Calculated properties

1. Ca₂Mg₃Zn₄ in C2/m: DFT (r2SCAN) nearest neighbours (Zn–Zn) 2.43 Å, nearest neighbours (Mg–Zn) 2.77 Å, nearest neighbours (Ca–Zn) 3.05 Å
2. Ag₃(AsF₆)F₂ in C222: r²SCAN+rVV10 nearest neighbours (As–F) 1.72 Å, nearest neighbours (Ag–F) 2.12 Å
3. FeAu₂F₈ in P2₁/c: r²SCAN+U nearest neighbours (Au–F) 1.94 Å, nearest neighbours (Fe–F) 1.95 Å
4. Ba₂Hg(BO₃)₂ in C2/m: DFT (r2SCAN) nearest neighbours (B–O) 1.36 Å, nearest neighbours (Hg–O) 2.29 Å, nearest neighbours (Ba–O) 2.77 Å
5. Ba₄SrIn₆ in P6̄m2: DFT (r2SCAN) nearest neighbours (In–In) 3.01 Å, nearest neighbours (Sr–In) 3.38 Å, nearest neighbours (Ba–In) 3.68 Å
6. CsRe₃Se₄Br₂ in P2₁/c: r²SCAN+rVV10 nearest neighbours (Re–Se) 2.51 Å, nearest neighbours (Re–Br) 2.56 Å, nearest neighbours (Cs–Se) 3.62 Å
7. BiN₂F₅ in Immm: r²SCAN+rVV10 nearest neighbours (N–N) 1.09 Å, nearest neighbours (Bi–F) 1.96 Å
8. Sc₂Cu₂Ga in P4/mbm: DFT (r2SCAN) nearest neighbours (Cu–Cu) 2.46 Å, nearest neighbours (Sc–Cu) 2.64 Å, nearest neighbours (Cu–Ga) 2.74 Å